Task: estimate the rev-vdW-DF2 result for the band of the C-C stretch of CH3 bonded to C (mixed with the N-C stretch of CH3 bonded to N; the 2nd highest in wavenumber of 3 such; 2 modes per cell) at the reacting site after the step Hf(NEtMe)4 → Hf(NEtMe)3* + NEtMe* on bare Ge(100), with buckled dimers (p(2×2)) (1.3 nm² cell) (remark: not checked against measurements; the product may have lower forms).
Answer: infrared intensity (per cell, field normal to the surface) 26 km/mol

Q: What does rev-vdW-DF2 give for H transfer from adsorbed SiH<sub>2</sub>I<sub>2</sub> to the surface, leaving adsorbed SiHI<sub>2</sub>, on Si-terminated C54-TiSi<sub>2</sub>(111) already bearing 3.7 N(CH<sub>3</sub>)<sub>2</sub> per square nanometer (supercell area of 1.36 nm²)?
A: The Si-H distance in the transition state (breaking bond) is 2.36 Å, the magnitude of the transition state's imaginary frequency (rigid slab) is 696 cm-1, the net Bader charge on the adsorbate in the transition state is -0.91 e and the zero-point correction to the forward barrier is -0.13 eV.

Q: What does transition-state theory on r²SCAN+rVV10 give for an isolated Cr adatom on Rh(100) (remark: this method missed its lab check on barriers; the program warned about an electronic state; functionals disagree on its spin; the prefactor is assumed, and may be tenfold off)?
A: The rate per path of exchange with a surface atom (25 °C) is 8.8e-11 s⁻¹, the rate per path of exchange with a surface atom (100 °C) is 3.1e-06 s⁻¹, the rate per path of exchange with a surface atom (250 °C) is 0.47 s⁻¹ and the rate per path of exchange with a surface atom (400 °C) is 350 s⁻¹.

Q: What does r²SCAN+rVV10//rev-vdW-DF2 give for MoOCl<sub>3</sub>* dissociation to MoOCl<sub>2</sub>* + Cl* on Si/Mo(110) with 10.7 Si atoms/nm² (supercell area of 1.12 nm²) (remark: the same calculation in rev-vdW-DF2 missed its lab check on clean surfaces' barriers; the surface itself rearranges)?
A: The activation barrier from the adsorbed reactant is 0.34 eV.

Q: What does r2SCAN meta-GGA give for Sb_Si at the coincidence interface of tetragonal MoSi<sub>2</sub>(110) with elemental Ru(0001) (minimum-energy site, one solute / 1.24 nm², 7:19 surface supercell match, θ = 4.2°, Ru strains 1.6% and 1.3%) (remark: an idealized interface, with no sites tried inside the Ru)?
A: The shortest Sb-Ru distance from the solute is 2.54 Å, the shortest Sb-Mo distance from the solute is 2.66 Å, the shortest Sb-Si distance from the solute is 2.67 Å, the Bader charge of the Sb solute is 0.09 e and the Voronoi volume of the Sb solute is 14.9 Å³.

Task: estimate the r2SCAN meta-GGA result for polar orthorhombic (Pca21) Hf0.5Zr0.5O2 with Gd on 12.5% of the cation sites, Si on 6.25% of the cation sites and compensating vacancies on 3.12% of the O sites (stress-free, one quasi-random Hf13Zr13Gd4Si2O62 cell) (remark: not checked against measurements; a more distorted form of the stress-free polar phase is lower).
Answer: Hill bulk modulus 172 GPa and Hill shear modulus 83 GPa

Q: What does RPBE//rev-vdW-DF2 give for the reaction HCOOH* → CHOH* + O* on Ru(10-15) precovered with 0.6 cymene per nm² (1.69 nm² cell, cymene: p-cymene) (remark: not checked against measurements; an adsorbed state may be short-lived; the search may have missed a lower arrangement of the layer)?
A: The reaction energy (each species adsorbed separately) is -0.82 eV.

Task: estimate the rev-vdW-DF2//r²SCAN+rVV10 result for the etch step *NH + HCl(g) → Cl (on 2 Mo) + *NH-H (HCl splitting its H-Cl bond; once the site has reacted with 1 HCl) on bare (001) face of beta-phase Mo<sub>2</sub>N (1.44 nm² supercell) (remark: not checked against measurements; a barrierless path may exist; a higher saddle may lie on the way; a lower path may exist; its electronic state is in doubt; r2SCAN+rVV10's magnetism here may be an artefact; the saddle covers only a later part of the step; the surface is metastable, as it has a lower form).
Answer: activation barrier (from the start of the path) 1.40 eV and transition-state energy (relative to the separated reactants) -0.91 eV